Simulation summary

Task: estimate the DFT (r2SCAN) result for F6MgPb2 [No. 139].
Answer: magnetic moment 0.00 μB/atom

Task: estimate the DFT (r2SCAN) result for GdRh2BeSi [I4mm].
Answer: volume 15.7 Å³/atom